Calculated properties

At the r2SCAN level, Sc3MnS4 (Pm-3m) (remark: doubtful: the cell and its end members may not have kept one structure) shows an energy of mixing ΔE_mix (reference states: ScS and MnS, both in space group Fm-3m) of -6.979 meV/atom.